Simulation summary

| Crystal | Space group | System | Method | Remark | Result |
|---|---|---|---|---|---|
| InP | F-43m | H interstitial at the (111) coherent twin boundary, rotation-related twin domains, q = +1, E − E_bulk, with E_bulk at its most stable bulk site on the polar boundary's lower-energy side | HSE06 on r2SCAN geometries (VASP) | not checked against measurements; a relaxation didn't converge; uncertain by about 0.005 eV from the potential step across the fault | site energy (0.2 Å from the fault's middle towards the cation face, beside 1 P) -0.008 eV; site energy (3.6 Å from the fault's middle towards the cation face, beside 1 P) -0.039 eV |
| Cu | Fm-3m | Pt impurity on the (111) surface, (332) vicinal, no reconstruction, step B (close-packed, triangular microfacet), 11.7 Å terraces, 1 Pt/7.6 Å of step, vs. first-layer Pt_Cu at mid-terrace | DFT-PBEsol | not checked against measurements | site energy (in place of a step-edge Cu atom) 0.27 eV; site energy (in place of a top-layer Cu atom at the step's foot) -0.06 eV; site energy (attached to the step as an adatom, with the extra Cu atom at the bulk's energy) 1.00 eV; site energy (as an adatom on the terrace, with the extra Cu atom at the bulk's energy) 2.06 eV |
| Au | Fm-3m | N interstitial at the (111) coherent twin boundary, vs. its ground-state site in the bulk crystal | PBEsol on rescaled r2SCAN geometries (VASP) | not checked against measurements | site energy (1.8 Å from the fault's middle, beside 4 Au) -0.083 eV |